Computed values

Within DFT (r2SCAN), Y3Rh4Ge4 (Immm, no. 71) is found to have an avg. Bader charge (Y) of 1.79 e, an avg. Bader charge (Rh) of -0.98 e and an avg. Bader charge (Ge) of -0.36 e. Within DFT (r2SCAN), Hf2Zn3Al (Pmm2, no. 25) is found to have an avg. Bader charge (Hf) of 1.26 e, an avg. Bader charge (Zn) of -0.93 e and an avg. Bader charge (Al) of 0.28 e.